Calculated properties

Formula, Case, Functional, Remark, Result
amorphous SiO2 surface bearing 4.1 OH per square nanometer, "etch step (*O)2SiF2 + H2S(g) → (*O)SiF2(SH) + *OH (H2S breaking the Si-O back bond; once the site has reacted with 1 HF), at the Si that starts bonded to F at 1.57, F at 1.58, O at 1.60 and O at 1.61 Å, whose 1.61 Å bond breaks, 1.45 nm² cell", HSE06-D3(BJ)//r²SCAN+rVV10, "one patch of a glass that a learned potential made; one site of one small amorphous model; the surface is metastable, as it has a lower form", "calculated gap of the thin slab with its surface states (before the step) 7.42 eV; highest occupied level of the slab (before the step, relative to vacuum) -8.96 eV; lowest unoccupied level of the slab (before the step, relative to vacuum) -1.54 eV; calculated gap of the thin slab with its surface states (at the transition state) 6.17 eV; calculated gap of the thin slab with its surface states (with the products adsorbed) 6.68 eV"
"Si(100)-(2×1), with one OH and one H on each dimer, and every OH on the same side of the row", "reaction O-H* + ZrCl4 → O-ZrCl3* + HCl (first ligand exchange), 1.18 nm² cell", HSE06-D3(BJ)//r²SCAN+rVV10, "its k-points omit Γ, so the gap may be too wide", "calculated gap of the thin slab with its surface states (before the step) 1.99 eV; highest occupied level of the slab (before the step, relative to vacuum) -5.25 eV; lowest unoccupied level of the slab (before the step, relative to vacuum) -3.26 eV; calculated gap of the thin slab with its surface states (at the transition state) 1.99 eV; calculated gap of the thin slab with its surface states (after the step, with any gaseous product gone) 1.99 eV; highest occupied level of the slab (after the step, with any gaseous product gone, relative to vacuum) -6.27 eV"
amorphous Si3N4 with 4.3 F and 4.3 NH per nm², "etch step (*N)2SiF2 + CF4(g) → (*N)SiF3 + *N(CF3) (CF4 breaking the Si-N back bond; once the site has reacted with 1 HF), at the Si that starts bonded to F at 1.58, F at 1.58, N at 1.72 and N at 1.74 Å, whose 1.72 Å bond breaks, 1.16 nm² cell", HSE06-D3(BJ)//r²SCAN+rVV10, "its edge-sharing tetrahedra may be unusually reactive; one patch of a glass that a learned potential made; one site of one small amorphous model; the surface is metastable, as it has a lower form", calculated gap of the thin slab with its surface states (with the products adsorbed) 5.06 eV